Simulation summary

Compound, Space group, Case, Functional, Surface energy per unit area [J m⁻²], experiment
hexagonal I2TeZr2(0001) slab, "P-62c, hexagonal", -, r2SCAN+rVV10, 0.13, -
tetragonal MgO4Tl2(211) slab, "P4_122, tetragonal", -, r2SCAN, 1.09, -
orthorhombic Fe2O3(010) slab, "Pbcn, orthorhombic", -, r2SCAN, 1.08, "Fe2O3 (haematite, R-3c): mean surface energy = 1.357 J/m² (surface free energy in vacuo)"
tetragonal LuRu4Sc2W(110) slab, "P4/mmm, tetragonal", -, r2SCAN, 2.36, -
Ca2Pd7ZnP3, I-4m2, (105) surface, r2SCAN, 1.24, -
sarcopside-type Ni3O8P2(100) slab, "P2_1/c, monoclinic", -, r2SCAN+U, 0.60, -
hexagonal N4Nb3Ta(11-20) slab, "P-6m2, hexagonal", -, r2SCAN, 3.16, -
monoclinic Cl4Cs2Ge(100) slab, "C2/m, monoclinic", -, r2SCAN+rVV10, 0.18, -
tetragonal Au2MgPb4Pt4SnZr4(110) slab, "I-4, tetragonal", -, r2SCAN+rVV10, 1.53, -
CuO2, P21/c, (100) surface, r2SCAN+U+rVV10, 0.47, -
KH4B5C2O8, Pma2, "(010) surface, another cut", r2SCAN, 0.06, -
Fe2O(NO3)4, C2/c, (11-1) surface, r2SCAN+U+rVV10, 0.10, -